α-SrAl2O4 | r²SCAN+rVV10 | compression modulus: 88 GPa
ordered In0.875Ga0.125P (space group F-43m) | r²SCAN+rVV10 | compression modulus: 72 GPa
Ca2Hg (space group Pnma) | r²SCAN | compression modulus: 31 GPa
TaRh4Al5 (space group P4/mmm) | r²SCAN | compression modulus: 202 GPa
CuAu-I ordered In0.5Ga0.5As (space group P-4m2) | r²SCAN+rVV10 | compression modulus: 66 GPa
Sc5GaTe4 (space group I4/m) | r²SCAN+rVV10 | compression modulus: 67 GPa
L21 Pd2TiIn | r²SCAN | compression modulus: 158 GPa
HfCuSiAs (space group P4/nmm) | r²SCAN | compression modulus: 136 GPa